Relaxed structures from a DFT study of Ni on In's site in In3AlAs4 (P-43m)

They can include metastable forms and reference structures, such as a clean host or a free molecule. Learned potentials proposed many of the starting structures, and made any amorphous part.

A periodic cell (Al6As24In17Ni, charge +3), relaxed in HSE06:
48
Lattice="-5.9727 -5.9727 5.9727 -5.9727 5.9727 5.9727 -5.9727 0 -11.9455" pbc="T T T"
As -7.26 1.569 -7.493
As -10.534 4.56 -7.347
In -9.017 -2.977 -5.972
Al -11.869 -0.009 -5.991
Al -5.928 0.029 -5.983
In -8.918 3.013 -5.971
As -7.41 -1.426 -4.584
As -10.501 1.43 -4.54
As -4.577 1.474 -4.518
As -10.728 -4.355 -4.405
As -13.148 -1.582 -4.443
Ni -12.001 -2.988 -2.972
In -14.927 -0.061 -2.951
In -8.975 -0.057 -3.016
In -2.999 -0.001 -2.991
In -11.955 2.989 -2.988
In -6.031 2.995 -2.949
As -10.77 -1.602 -1.558
As -4.547 -1.435 -1.444
As -13.399 1.433 -1.424
As -7.458 1.377 -1.422
As -10.53 4.537 -1.421
In -8.973 -3.011 -0.02
Al -12.023 -0.028 -0.002
Al -5.972 -0.013 -0.012
In -8.959 2.97 0.018
As -7.427 -1.43 1.397
As -10.528 1.383 1.393
As -4.567 1.446 1.434
As -7.411 4.539 1.442
As -13.444 -1.375 1.487
In -5.933 -2.986 2.935
In -2.92 0.063 2.914
In -11.933 2.974 2.948
In -8.965 -0.023 2.98
In -15.013 0.08 3.043
In -5.989 2.985 3.022
As -7.381 -4.506 4.515
As -4.493 -1.391 4.489
As -13.369 1.45 4.537
As -10.511 -1.426 4.568
As -7.403 1.385 4.565
In -8.971 2.966 5.946
Al -6.025 -5.927 6
In -8.967 -3.019 5.974
Al -11.964 -0.007 5.983
As -10.467 1.373 7.391
As -7.403 4.529 7.385

A periodic cell (Al6As24In17Ni, charge +1), relaxed in HSE06:
48
Lattice="-5.9727 -5.9727 5.9727 -5.9727 5.9727 5.9727 -5.9727 0 -11.9455" pbc="T T T"
In -8.853 0.098 -9.003
As -10.443 -1.375 -7.464
As -7.202 1.624 -7.518
As -10.494 4.52 -7.405
In -9 -2.987 -5.993
Al -11.884 -0.042 -5.963
Al -5.974 0.064 -5.979
In -8.898 2.98 -5.993
As -10.705 -4.449 -4.557
As -7.44 -1.41 -4.575
As -10.486 1.436 -4.554
As -4.572 1.448 -4.501
As -13.152 -1.603 -4.449
Ni -11.752 -2.986 -2.983
In -5.998 -2.97 -2.989
In -14.838 -0.107 -2.986
In -9.046 -0.081 -2.981
In -2.997 -0.008 -2.994
In -11.937 2.995 -2.998
In -6.016 2.993 -2.936
As -10.738 -1.499 -1.407
As -4.546 -1.438 -1.427
As -13.387 1.44 -1.438
As -7.47 1.379 -1.432
As -10.548 4.554 -1.409
In -9.015 -2.98 0.011
Al -5.982 -0.01 -0.003
In -8.969 2.982 0.005
Al -12.023 0.032 0.064
As -7.414 -1.437 1.427
As -10.529 1.432 1.447
As -4.532 1.44 1.407
As -7.404 4.527 1.438
As -13.444 -1.389 1.5
In -5.913 -2.985 2.947
In -8.961 -0.005 2.998
In -15.043 0.08 3.016
In -5.971 2.955 2.988
As -7.388 -4.528 4.488
As -10.498 -1.439 4.574
As -7.386 1.388 4.576
As -13.406 1.452 4.553
Al -6.001 5.962 5.908
In -8.891 -2.992 5.988
Al -11.951 -0.004 5.98
In -8.966 2.962 5.97
As -10.45 1.36 7.417
As -7.39 4.542 7.378

A periodic cell (Al6As24In17Ni, charge +3), relaxed in DD-RSH-CAM:
48
Lattice="-5.9727 -5.9727 5.9727 -5.9727 5.9727 5.9727 -5.9727 0 -11.9455" pbc="T T T"
In -8.905 0.056 -9.01
As -7.299 1.531 -7.488
As -10.471 -1.383 -7.438
In -9.009 -3.029 -5.979
Al -11.925 -0.037 -5.979
Al -5.992 0.024 -5.991
In -8.924 2.951 -5.989
As -7.435 -1.417 -4.576
As -10.672 -4.474 -4.523
As -13.248 -1.545 -4.516
As -10.516 1.413 -4.548
As -4.592 1.455 -4.532
In -5.989 -2.974 -2.981
Ni -11.852 -2.931 -2.959
In -14.903 -0.091 -2.994
In -8.989 -0.053 -2.981
In -3.007 -0.005 -3
In -11.951 2.961 -2.996
In -6.032 2.992 -2.975
As -10.612 -1.449 -1.362
As -4.542 -1.409 -1.418
As -13.393 1.419 -1.443
As -7.435 1.396 -1.42
As -10.553 4.547 -1.416
In -8.962 -2.999 0.035
Al -11.998 0.026 0.045
Al -5.971 -0.002 0.002
Al -0.04 -0.01 -0.016
In -8.967 2.968 0.001
As -7.387 -1.416 1.439
As -10.537 1.449 1.441
As -4.552 1.444 1.409
As -7.416 4.55 1.425
As -13.453 -1.376 1.453
In -5.921 -3.01 2.972
In -8.97 -0.01 2.981
In -15.02 0.059 3.024
In -5.978 2.964 2.984
As -7.398 -4.521 4.52
As -10.54 -1.407 4.545
As -7.39 1.409 4.555
As -13.396 1.451 4.55
As -4.557 4.542 4.558
In -8.973 -2.988 5.949
Al -11.975 -0.001 5.967
In -8.979 2.944 5.957
As -10.491 1.367 7.394
As -7.405 4.532 7.386

A periodic cell (Al6As24In17Ni, charge -3), relaxed in DD-RSH-CAM with forces of up to 0.13 eV/Å left:
48
Lattice="-5.9727 -5.9727 5.9727 -5.9727 5.9727 5.9727 -5.9727 0 -11.9455" pbc="T T T"
As -7.382 -1.397 -10.508
In -8.877 0.067 -8.877
As -7.229 1.532 -7.478
As -10.492 -1.399 -7.381
Al -6.026 0.02 -5.967
In -8.878 2.897 -6.005
In -9.023 -3.074 -5.925
As -7.447 -1.435 -4.538
As -10.5 1.43 -4.539
As -4.532 1.426 -4.549
As -10.668 -4.441 -4.443
As -13.207 -1.5 -4.439
Ni -11.939 -2.986 -2.983
In -6.008 -2.967 -2.982
In -14.855 -0.038 -3.042
In -2.979 -0.008 -2.977
In -11.934 2.98 -2.977
In -9.015 -0.044 -2.914
As -10.667 -1.505 -1.52
As -16.421 -1.43 -1.415
As -4.551 -1.421 -1.413
As -13.371 1.431 -1.412
As -7.388 1.439 -1.429
As -10.516 4.578 -1.418
In -9.033 -2.905 -0.057
Al -17.845 0.023 0.018
Al -11.89 -0.006 -0.014
Al -5.955 0.018 0.024
In -8.962 3.011 -0.002
As -13.379 -1.402 1.421
As -7.388 -1.438 1.416
As -4.483 1.435 1.434
As -7.379 4.548 1.439
As -10.503 1.442 1.46
In -14.99 0.063 2.919
In -11.941 -2.955 2.966
In -5.952 -2.961 3.022
In -8.95 -0.037 2.998
In -5.91 3.006 3
As -7.391 1.445 4.527
As -7.389 -4.549 4.564
As -10.516 -1.437 4.581
As -13.416 1.434 4.555
In -8.863 -2.91 6.042
Al -11.951 0.018 5.97
Al -6.007 -0.002 6.003
In -8.934 3.011 5.989
As -10.509 1.439 7.415

A periodic cell (Al6As24In17Ni, charge +1), relaxed in DD-RSH-CAM:
48
Lattice="-5.9727 -5.9727 5.9727 -5.9727 5.9727 5.9727 -5.9727 0 -11.9455" pbc="T T T"
In -8.887 0.044 -8.994
As -7.299 1.526 -7.461
As -10.483 -1.392 -7.418
In -8.992 -3.006 -5.975
Al -11.926 -0.014 -5.96
Al -5.964 0.031 -5.983
In -8.917 2.974 -5.985
As -7.427 -1.412 -4.566
As -10.625 -4.512 -4.543
As -13.263 -1.51 -4.479
As -10.508 1.434 -4.542
As -4.555 1.439 -4.526
Ni -11.805 -3.004 -3
In -5.993 -2.969 -2.98
In -14.876 -0.052 -3.003
In -9.005 -0.046 -2.978
In -2.983 0.001 -2.992
In -11.945 2.991 -2.981
In -5.995 2.979 -2.961
As -10.671 -1.452 -1.421
As -16.461 -1.447 -1.438
As -4.543 -1.423 -1.427
As -13.39 1.44 -1.428
As -7.436 1.397 -1.423
As -10.523 4.555 -1.423
In -8.994 -2.971 -0.005
Al -11.988 0.034 0.039
Al -5.975 -0.008 0
In -8.965 2.982 0.007
As -7.415 -1.418 1.427
As -10.53 1.44 1.449
As -4.538 1.426 1.416
As -7.397 4.537 1.434
As -13.393 -1.416 1.466
In -5.944 -2.978 2.958
In -14.986 0.036 2.972
In -8.973 -0.004 3.001
In -5.961 2.967 2.986
As -7.376 -4.538 4.523
As -13.402 1.444 4.543
As -10.513 -1.44 4.578
As -7.395 1.41 4.556
In -8.904 -3 5.993
Al -11.958 0.006 5.978
In -8.965 2.972 5.968
As -10.491 1.401 7.408
As -7.384 4.543 7.376
Al -11.929 -0.017 11.903
